Simulation summary

## cubic InP (110) with an orthorhombic BaZnOS (010) overlayer, fit 2
r2SCAN+rVV10 results
work of separation per unit area: 0.445 J/m^2
d_min (film–substrate): 2.19 Å
interface dipole potential step ΔV: -0.765 eV

## R-3m Sr2NI(0001) on I41/amd ZrSiO4(100)
r2SCAN+rVV10 results
work of separation per unit area: 0.197 J/m^2
d_min (film–substrate): 3.26 Å
interface dipole potential step ΔV: -0.199 eV

## cubic Si (110) with a monoclinic In6S7 (101) overlayer
r2SCAN+rVV10 results
work of separation per unit area: 1.39 J/m^2
d_min (film–substrate): 2.19 Å
interface dipole potential step ΔV: -0.0887 eV

## orthorhombic BaCeO3 (010) with a half-Heusler ZrCoBi (100) overlayer
r2SCAN+rVV10 results
work of separation per unit area: 1.70 J/m^2
d_min (film–substrate): 1.90 Å
interface dipole potential step ΔV: 1.63 eV

## tetragonal BaSe3 (100) with a hexagonal ZnS (10-10) [4H polytype] overlayer
r2SCAN+rVV10 results
work of separation per unit area: 0.450 J/m^2
d_min (film–substrate): 2.48 Å
interface dipole potential step ΔV: 0.166 eV

## monoclinic Ga2S3 (010) with a WC-type ZrTe (10-10) overlayer
r2SCAN+rVV10 results
remark: this method failed a lab check: work of separation
work of separation per unit area: 0.231 J/m^2

## hexagonal AlN (10-10) with a fcc Co (100) overlayer
r2SCAN+rVV10 results
remark: this method failed a lab check: work of separation
work of separation per unit area: 2.39 J/m^2

## fcc Au (111) with a β-Mo2N (100) overlayer, fit 3
r2SCAN+rVV10 results
work of separation per unit area: 2.61 J/m^2
d_min (film–substrate): 2.74 Å
contact potential difference: -1.05 eV